{"compound": "BaCuSeF", "space_group": "P4/nmm, tetragonal", "system": "constrained to the SrCuSeF lattice", "method": "HSE", "CBM effective mass [m0]": 0.42}
{"compound": "CsHgN3O6", "space_group": "R3, rhombohedral", "system": "(0001) plane strained biaxially by -4.5%, remaining dimensions unchanged", "method": "PBEsol+D3(BJ)", "CBM effective mass [m0]": 0.48}
{"compound": "Rb2CdGeSe4", "space_group": "I-4, tetragonal", "system": "+4.5% shear deformation between [100] and [001]", "method": "GGA-PBEsol", "CBM effective mass [m0]": 0.27}
{"compound": "Li4BaAs2", "space_group": "R-3m, rhombohedral", "method": "r²SCAN", "CBM effective mass [m0]": 0.44}
{"compound": "chalcopyrite AGS", "space_group": "I-42d, tetragonal", "system": "(100) in-plane biaxial strain of +1.6%", "method": "GLLB-SC", "CBM effective mass [m0]": 0.18}
{"compound": "C10H14N4O3", "space_group": "P-1, triclinic", "system": "at p = 2 GPa", "method": "HSE06+D3(BJ)", "remark": "doubtful: the cell isn't fully relaxed", "CBM effective mass [m0]": 1.38}
{"compound": "Cs2LiScCl6", "space_group": "Fm-3m, cubic", "method": "LDA", "remark": "doubtful", "CBM effective mass [m0]": 2.46}
{"compound": "RbK2Tl3I6", "space_group": "C2/m", "method": "GGA-PBEsol", "CBM effective mass [m0]": 0.39}
{"compound": "α-UCdO4", "method": "GGA-PBEsol", "remark": "doubtful", "CBM effective mass [m0]": 3.70}
{"compound": "Sc3InAlN5", "space_group": "R3m, rhombohedral", "system": "(10-10) in-plane biaxial strain of -0.75%", "method": "GGA-PBEsol", "remark": "doubtful", "CBM effective mass [m0]": 0.44}
{"compound": "Sr4CaTe5", "space_group": "R-3m, rhombohedral", "system": "constrained to the Ba4CaTe5 lattice", "method": "r²SCAN", "CBM effective mass [m0]": 0.40}
{"compound": "Pb3In2O5Se", "space_group": "P4/mmm, tetragonal", "method": "r²SCAN", "CBM effective mass [m0]": 0.20}